Computed values

Q: What does HISS give for Hg₃PbS₄ in P4̄3m?
A: The average volume per atom is 27.6 Å³ per atom.

Task: estimate the r²SCAN result for CuLu₂O₆Sc in P1̄ (remark: doubtful: two programs disagree under PBEsol).
Answer: median of the optical transition energies 5.555 eV

Task: estimate the SevenNet-0 (machine-learned potential) result for Be₄CdSe₅ in P3m1.
Answer: bulk modulus B 62 GPa

Task: estimate the PET-OMAD-S (machine-learned potential) result for V6C3P in R3.
Answer: bulk modulus B 233 GPa